Calculations on the gas-phase reaction Bi(iBu)3 → Bi(iBu)2 + iBu with a collision-limit estimate on ωB97M-V//PBE0-D3(BJ) (remark: not checked against measurements) yield a log10 of an upper bound on the high-pressure rate constant in s⁻¹ at 200 °C of -1.9, a log10 of an upper bound on the high-pressure rate constant in s⁻¹ at 300 °C of 2.1 and a log10 of an upper bound on the high-pressure rate constant in s⁻¹ at 400 °C of 4.9.
With a collision-limit estimate on PBE0-D3(BJ), we obtain for the gas-phase reaction ZnH2 → ZnH + H (remark: not checked against measurements) a log10 of an upper bound on the high-pressure rate constant in s⁻¹ at 200 °C of -18.0, a log10 of an upper bound on the high-pressure rate constant in s⁻¹ at 300 °C of -11.9 and a log10 of an upper bound on the high-pressure rate constant in s⁻¹ at 400 °C of -7.6.
With a collision-limit estimate on r2SCAN-D4//PBE0-D3(BJ), we obtain for the gas-phase reaction [Y(vinyl)3]2 → 2 Y(vinyl)3 (remark: not checked against measurements) a log10 of an upper bound on the high-pressure rate constant in s⁻¹ at 200 °C of -1.7, a log10 of an upper bound on the high-pressure rate constant in s⁻¹ at 300 °C of 2.0 and a log10 of an upper bound on the high-pressure rate constant in s⁻¹ at 400 °C of 4.7.
Calculations on the gas-phase reaction WO3 → WO2 + O with a collision-limit estimate on CCSD(T)//PBE0-D3(BJ) (remark: not checked against measurements) yield a log10 of an upper bound on the high-pressure rate constant in s⁻¹ at 200 °C of -46.1, a log10 of an upper bound on the high-pressure rate constant in s⁻¹ at 300 °C of -35.1 and a log10 of an upper bound on the high-pressure rate constant in s⁻¹ at 400 °C of -27.3.
Calculations on the gas-phase reaction Y(vinyl)3 → Y(vinyl)2 + vinyl with a collision-limit estimate on r2SCAN-D4//PBE0-D3(BJ) (remark: not checked against measurements) yield a log10 of an upper bound on the high-pressure rate constant in s⁻¹ at 200 °C of -16.2, a log10 of an upper bound on the high-pressure rate constant in s⁻¹ at 300 °C of -10.1 and a log10 of an upper bound on the high-pressure rate constant in s⁻¹ at 400 °C of -5.7.
Calculations on the gas-phase reaction InFCl2 → InFCl + Cl with a collision-limit estimate on PBE0-D3(BJ) (remark: not checked against measurements) yield a log10 of an upper bound on the high-pressure rate constant in s⁻¹ at 200 °C of -21.5, a log10 of an upper bound on the high-pressure rate constant in s⁻¹ at 300 °C of -14.8 and a log10 of an upper bound on the high-pressure rate constant in s⁻¹ at 400 °C of -10.1.
With a collision-limit estimate on ωB97M(2)//PBE0-D3(BJ), we obtain for the gas-phase reaction ZrF2(OH)2 → ZrF2(OH) + OH (remark: not checked against measurements) a log10 of an upper bound on the high-pressure rate constant in s⁻¹ at 200 °C of -41.3, a log10 of an upper bound on the high-pressure rate constant in s⁻¹ at 300 °C of -31.1 and a log10 of an upper bound on the high-pressure rate constant in s⁻¹ at 400 °C of -24.0.
With a collision-limit estimate on r2SCAN-D4//PBE0-D3(BJ), we obtain for the gas-phase reaction TaF5(OH2) → TaF5 + H2O (remark: not checked against measurements) a log10 of an upper bound on the high-pressure rate constant in s⁻¹ at 200 °C of 7.1, a log10 of an upper bound on the high-pressure rate constant in s⁻¹ at 300 °C of 8.7 and a log10 of an upper bound on the high-pressure rate constant in s⁻¹ at 400 °C of 9.8.
Calculations on the gas-phase reaction Ir(acac)(C4H6) → Ir(C4H6) + acac (C4H6: butadiene, acac: acetylacetonato) with a collision-limit estimate on PBE0-D3(BJ) (remark: not checked against measurements) yield a log10 of an upper bound on the high-pressure rate constant in s⁻¹ at 200 °C of -33.0, a log10 of an upper bound on the high-pressure rate constant in s⁻¹ at 300 °C of -23.5 and a log10 of an upper bound on the high-pressure rate constant in s⁻¹ at 400 °C of -16.9.
With a collision-limit estimate on PBE0-D3(BJ), we obtain for the gas-phase reaction SnCl3(acac) → SnCl2(acac) + Cl (acac: acetylacetonato) (remark: not checked against measurements) a log10 of an upper bound on the high-pressure rate constant in s⁻¹ at 200 °C of -19.8, a log10 of an upper bound on the high-pressure rate constant in s⁻¹ at 300 °C of -13.4 and a log10 of an upper bound on the high-pressure rate constant in s⁻¹ at 400 °C of -8.9.
With a collision-limit estimate on r2SCAN-D4//PBE0-D3(BJ), we obtain for the gas-phase reaction [Cu(OAc)]2 → 2 Cu(OAc) (remark: not checked against measurements) a log10 of an upper bound on the high-pressure rate constant in s⁻¹ at 200 °C of -25.8, a log10 of an upper bound on the high-pressure rate constant in s⁻¹ at 300 °C of -17.8 and a log10 of an upper bound on the high-pressure rate constant in s⁻¹ at 400 °C of -12.2.
With a collision-limit estimate on ωB97M(2)//PBE0-D3(BJ), we obtain for the gas-phase reaction Zn(GeH3)Cl → ZnCl + GeH3 (remark: not checked against measurements) a log10 of an upper bound on the high-pressure rate constant in s⁻¹ at 200 °C of -14.6, a log10 of an upper bound on the high-pressure rate constant in s⁻¹ at 300 °C of -9.0 and a log10 of an upper bound on the high-pressure rate constant in s⁻¹ at 400 °C of -5.0.
With a collision-limit estimate on ωB97M-V//PBE0-D3(BJ), we obtain for the gas-phase reaction YCp2(iPr) → YCp2 + iPr (remark: not checked against measurements) a log10 of an upper bound on the high-pressure rate constant in s⁻¹ at 200 °C of -9.0, a log10 of an upper bound on the high-pressure rate constant in s⁻¹ at 300 °C of -4.0 and a log10 of an upper bound on the high-pressure rate constant in s⁻¹ at 400 °C of -0.4.
Calculations on the gas-phase reaction MnH(CO)5 → Mn(CO)5 + H with a collision-limit estimate on CCSD(T)//PBE0-D3(BJ) (remark: not checked against measurements; a large T1 diagnostic) yield a log10 of an upper bound on the high-pressure rate constant in s⁻¹ at 200 °C of -15.5, a log10 of an upper bound on the high-pressure rate constant in s⁻¹ at 300 °C of -9.9 and a log10 of an upper bound on the high-pressure rate constant in s⁻¹ at 400 °C of -5.9.
With a collision-limit estimate on CCSD(T)//PBE0-D3(BJ), we obtain for the gas-phase reaction BBr3(py) → BBr3 + pyridine (py: pyridine) (remark: not checked against measurements) a log10 of an upper bound on the high-pressure rate constant in s⁻¹ at 200 °C of 4.9, a log10 of an upper bound on the high-pressure rate constant in s⁻¹ at 300 °C of 7.3 and a log10 of an upper bound on the high-pressure rate constant in s⁻¹ at 400 °C of 9.0.
Calculations on the gas-phase reaction Mo(OH)5 → Mo(OH)4 + OH with a collision-limit estimate on ωB97M-V//PBE0-D3(BJ) (remark: not checked against measurements) yield a log10 of an upper bound on the high-pressure rate constant in s⁻¹ at 200 °C of -18.9, a log10 of an upper bound on the high-pressure rate constant in s⁻¹ at 300 °C of -12.3 and a log10 of an upper bound on the high-pressure rate constant in s⁻¹ at 400 °C of -7.7.
Calculations on the gas-phase reaction Ir(Me-amd)(chd) → Ir(chd) + Me-amd (Me-amd: N,N'-dimethylacetamidinato, chd: 1,3-cyclohexadiene) with a collision-limit estimate on ωB97M-V//PBE0-D3(BJ) (remark: not checked against measurements) yield a log10 of an upper bound on the high-pressure rate constant in s⁻¹ at 200 °C of -32.3, a log10 of an upper bound on the high-pressure rate constant in s⁻¹ at 300 °C of -23.0 and a log10 of an upper bound on the high-pressure rate constant in s⁻¹ at 400 °C of -16.5.
With a collision-limit estimate on PBE0-D3(BJ), we obtain for the gas-phase reaction [Ga(OH)]2 → 2 Ga(OH) (remark: not checked against measurements) a log10 of an upper bound on the high-pressure rate constant in s⁻¹ at 200 °C of 5.6, a log10 of an upper bound on the high-pressure rate constant in s⁻¹ at 300 °C of 7.7 and a log10 of an upper bound on the high-pressure rate constant in s⁻¹ at 400 °C of 9.2.
Calculations on the gas-phase reaction YCp2(OEt) → YCp2 + OEt with a collision-limit estimate on CCSD(T)//PBE0-D3(BJ) (remark: not checked against measurements; the program warned about an electronic state) yield a log10 of an upper bound on the high-pressure rate constant in s⁻¹ at 200 °C of -34.3, a log10 of an upper bound on the high-pressure rate constant in s⁻¹ at 300 °C of -24.9 and a log10 of an upper bound on the high-pressure rate constant in s⁻¹ at 400 °C of -18.2.
With a collision-limit estimate on PBE0-D3(BJ), we obtain for the gas-phase reaction InH2(vinyl) → InH2 + vinyl (remark: not checked against measurements) a log10 of an upper bound on the high-pressure rate constant in s⁻¹ at 200 °C of -14.1, a log10 of an upper bound on the high-pressure rate constant in s⁻¹ at 300 °C of -8.5 and a log10 of an upper bound on the high-pressure rate constant in s⁻¹ at 400 °C of -4.6.
With a collision-limit estimate on r2SCAN-D4//PBE0-D3(BJ), we obtain for the gas-phase reaction TaH → Ta + H (remark: not checked against measurements; spin-orbit coupling is treated only roughly; a ground state's spin is unsure) a log10 of an upper bound on the high-pressure rate constant in s⁻¹ at 200 °C of -12.5, a log10 of an upper bound on the high-pressure rate constant in s⁻¹ at 300 °C of -7.7 and a log10 of an upper bound on the high-pressure rate constant in s⁻¹ at 400 °C of -4.3.
With a collision-limit estimate on r2SCAN-D4//PBE0-D3(BJ), we obtain for the gas-phase reaction Li(dmp) → Li + dmp (dmp: 3-dimethylaminopropyl) (remark: not checked against measurements) a log10 of an upper bound on the high-pressure rate constant in s⁻¹ at 200 °C of -6.1, a log10 of an upper bound on the high-pressure rate constant in s⁻¹ at 300 °C of -2.0 and a log10 of an upper bound on the high-pressure rate constant in s⁻¹ at 400 °C of 0.8.
With a collision-limit estimate on ωB97M(2)//PBE0-D3(BJ), we obtain for the gas-phase reaction WO2(OtBu)2 → WO2(OtBu) + OtBu (remark: not checked against measurements) a log10 of an upper bound on the high-pressure rate constant in s⁻¹ at 200 °C of -30.5, a log10 of an upper bound on the high-pressure rate constant in s⁻¹ at 300 °C of -21.5 and a log10 of an upper bound on the high-pressure rate constant in s⁻¹ at 400 °C of -15.2.
Calculations on the gas-phase reaction GeCl3Br → GeCl3 + Br with a collision-limit estimate on CCSD(T)//PBE0-D3(BJ) (remark: not checked against measurements) yield a log10 of an upper bound on the high-pressure rate constant in s⁻¹ at 200 °C of -17.7, a log10 of an upper bound on the high-pressure rate constant in s⁻¹ at 300 °C of -11.7 and a log10 of an upper bound on the high-pressure rate constant in s⁻¹ at 400 °C of -7.4.